Calculated properties

Compound, Space group, Theory, Result
Au3Ge2, Cmcm, DFT-r2SCAN, states at Fermi level with spin-orbit coupling 0.36 per eV per atom
HfMg6Y, Cmmm, DFT-r2SCAN, states at Fermi level with spin-orbit coupling 0.43 per eV per atom; cohesive energy with spin-orbit coupling 2.51 eV/atom
Bi5Pd2Sr5, C2/m, r2SCAN+rVV10, states at Fermi level with spin-orbit coupling 0.22 per eV per atom
Ir4Lu5Si10, P4/mbm, DFT-r2SCAN, states at Fermi level with spin-orbit coupling 0.36 per eV per atom; cohesive energy with spin-orbit coupling 5.81 eV/atom
As2GeHf3Ru3, P-62m, DFT-r2SCAN, states at Fermi level with spin-orbit coupling 0.45 per eV per atom
AgAu6, R-3, DFT-r2SCAN, states at Fermi level with spin-orbit coupling 0.27 per eV per atom
Ba2Ag4Ga3Sn, P-4m2, DFT-r2SCAN, states at Fermi level with spin-orbit coupling 0.58 per eV per atom
SSb2Sc2Sr2, I4/mmm, r2SCAN+rVV10, states at Fermi level with spin-orbit coupling 0.72 per eV per atom
CoHfNiSn, F-43m, DFT-r2SCAN, states at Fermi level with spin-orbit coupling 0.40 per eV per atom
Ca2Au7Zn, P-4m2, DFT-r2SCAN, states at Fermi level with spin-orbit coupling 0.40 per eV per atom
Pd13Tl9, P-3m1, DFT-r2SCAN, states at Fermi level with spin-orbit coupling 0.32 per eV per atom
KPbPu2Cl8, Pmmm, r2SCAN+rVV10, states at Fermi level with spin-orbit coupling 0.80 per eV per atom
Au9Ca2MgZn2, C222, DFT-r2SCAN, states at Fermi level with spin-orbit coupling 0.27 per eV per atom
Hf4Sn2CN, P-3m1, DFT-r2SCAN, states at Fermi level with spin-orbit coupling 0.32 per eV per atom
LiAmSe2, R-3m, DFT-r2SCAN, states at Fermi level with spin-orbit coupling 0.60 per eV per atom
PtScSn, P-62c, DFT-r2SCAN, states at Fermi level with spin-orbit coupling 0.36 per eV per atom
Sc2Pt3Ge2, Pbam, DFT-r2SCAN, states at Fermi level with spin-orbit coupling 0.22 per eV per atom
Ni2RhW, Pnma, DFT-r2SCAN, states at Fermi level with spin-orbit coupling 0.64 per eV per atom; cohesive energy with spin-orbit coupling 5.64 eV/atom
DyCuSn, P63mc, DFT-r2SCAN, states at Fermi level with spin-orbit coupling 0.12 per eV per atom
Co2NpRb2S4, C2/m, DFT-r2SCAN, states at Fermi level with spin-orbit coupling 0.26 per eV per atom
TlRa2Ca3Cu4O11, Pmm2, DFT-r2SCAN, states at Fermi level with spin-orbit coupling 0.19 per eV per atom
La6Ru3Te, P2_1/m, DFT-r2SCAN, states at Fermi level with spin-orbit coupling 0.49 per eV per atom
Pt3Cu2, R-3m, DFT-r2SCAN, states at Fermi level with spin-orbit coupling 0.71 per eV per atom; cohesive energy with spin-orbit coupling 4.79 eV/atom
AuHf3Ni2Zn3, P-62m, DFT-r2SCAN, states at Fermi level with spin-orbit coupling 0.56 per eV per atom
HfIr2Zn, P4/mmm, DFT-r2SCAN, states at Fermi level with spin-orbit coupling 0.19 per eV per atom; cohesive energy with spin-orbit coupling 5.84 eV/atom
HfPdZr, P4/mmm, DFT-r2SCAN, states at Fermi level with spin-orbit coupling 0.57 per eV per atom
RhRuSnTi, F-43m, DFT-r2SCAN, states at Fermi level with spin-orbit coupling 0.48 per eV per atom
FeIr5, P-62m, DFT-r2SCAN, states at Fermi level with spin-orbit coupling 0.95 per eV per atom; cohesive energy with spin-orbit coupling 6.11 eV/atom
CuGaPt14, Amm2, DFT-r2SCAN, states at Fermi level with spin-orbit coupling 1.21 per eV per atom
TiTaNiAu, P4mm, DFT-r2SCAN, states at Fermi level with spin-orbit coupling 0.46 per eV per atom
CrPt12Y3, P4/mmm, DFT-r2SCAN, states at Fermi level with spin-orbit coupling 0.85 per eV per atom; cohesive energy with spin-orbit coupling 5.66 eV/atom
AcLaSe4Y2, P2/m, r2SCAN+rVV10, states at Fermi level with spin-orbit coupling 0.45 per eV per atom